Simulation summary

triclinic aluminum vanadate (AlVO₄) in #2 / DFT-r2SCAN / rms displacement along one axis at 298 K (Al): 0.067 Å / rms displacement along one axis at 298 K (V): 0.062 Å / rms displacement along one axis at 298 K (O): 0.087 Å